Simulation summary

| Formula | System | Functional | Remark | Fermi-referenced Ru 3d5/2 XPS binding energy calibrated to a single measured peak [eV] | Ru 3d5/2 relative binding energy (substrate line set to zero) [eV] |
|---|---|---|---|---|---|
| Ru(0001) (clean surface) | surface Ru atom (bonded to 9 Ru, and to Ga of the adsorbate; level with the adsorbate-free surface's top heavy atom; one of 3 alike) beside reacted GaMe3 (split into CH3Ga (on Ru) and 2 × CH3 (on Ru)), adsorption density 0.99 nm⁻² | PBEsol ΔSCF on r2SCAN+rVV10 geometries | its lab check passed, but had no case like this; other products may be lower | 279.62 | -0.37 |